Calculated properties

Compound; Space group; Method; Average bond length from Pb to its 6 closest atoms [Å]
KBiPb; Imma, No. 74; r²SCAN; 3.335